DFT results

According to r²SCAN, VLaAs₃ (Pbcm) has a band centre from the Fermi level (filled shells, As 4s) of -10.85 eV, an electrons per atom (filled shells, As 4p) of 3.5 and a band centre from the Fermi level (filled shells, As 4p) of -3.01 eV. According to r2SCAN+U, AlCuNa₂F₇ (Imma) has a calculated least direct gap of 2.95 eV. At the r2SCAN + SOC level, Cu6NbVTe8 (P-42m) shows a valence spin splitting of 0.00 meV, a valence spin splitting coefficient α of 0.15 eV Å and a conduction spin splitting of 0.00 meV. At the r²SCAN level, Pt₂RhMo (I-4m2) shows a bulk modulus of 292 GPa. At the r²SCAN level, Sc₂Ge (P4/nmm) shows an energy of formation of -0.76 eV per atom. At the r²SCAN level, ZnCoSc₂C (P4/mmm) shows an elastic constant (C11) of 255 GPa, an elastic constant (C12) of 28.1 GPa, an elastic constant (C13) of 50.7 GPa, an elastic constant (C33) of 321 GPa, an elastic constant (C44) of 65.6 GPa and an elastic constant (C66) of 41.4 GPa. At the r²SCAN level, VNa₆H₈ (Fm-3m) shows a mean Bader basin volume (Na) of 9.9 Å³, a mean Bader basin volume (V) of 13.4 Å³ and a mean Bader basin volume (H) of 15.7 Å³. At the r2SCAN+U level, ThCe₄O₉ (I-4) shows a net moment of 0.14 μB per atom. At the r2SCAN+rVV10 level, AuAsF₇ (P2₁/c) shows a volume of 14.4 Å³ per atom. According to r2SCAN+rVV10, C₇H₆Cl₂N₂O (P2₁/c) has an electron mass (at 12° from [101]) of 3.3 m_e, an electron mass (along b) of 4.2 m_e and an electron mass (along [10−1]) of 5.5 m_e. According to r²SCAN, MnPd6Ag5 (Cmmm) has a volume of 15.8 Å³ per atom. At the r2SCAN+rVV10 shifted to the HSE06 gap level, ReNaO₂F₄ (P-42₁m) shows a refractive index at long wavelengths of 1.72, an electronic permittivity of 2.94, a refractive index at 589 nm of 1.75, a birefringence at long wavelengths of 0.021, a birefringence at 589 nm of 0.025 and a Abbe number of 31.